{"compound": "orthorhombic lithium dimolybdate", "space_group": "Cmc21", "method": "r2SCAN+rVV10", "bulk modulus [GPa]": 49}
{"compound": "rhombohedral ZnHfO3", "space_group": "R-3", "method": "DFT (r2SCAN)", "bulk modulus [GPa]": 173}
{"compound": "Nb2Mo2MnBeAlSi", "space_group": "Ima2", "method": "DFT (r2SCAN)", "bulk modulus [GPa]": 186}
{"compound": "monoclinic GdAg14Cd6InSn6Te14Se14", "space_group": "C2", "method": "r2SCAN+rVV10", "bulk modulus [GPa]": 44}
{"compound": "orthorhombic Hf2BN", "space_group": "Cmcm", "method": "DFT (r2SCAN)", "bulk modulus [GPa]": 231}
{"compound": "rhombohedral LuGaF6", "space_group": "R-3", "method": "DFT (r2SCAN)", "bulk modulus [GPa]": 14}
{"compound": "orthorhombic Li2InRhF8", "space_group": "P21212", "method": "DFT (r2SCAN)", "bulk modulus [GPa]": 81}
{"compound": "orthorhombic Sc2HfN3", "space_group": "Immm", "method": "DFT (r2SCAN)", "bulk modulus [GPa]": 236}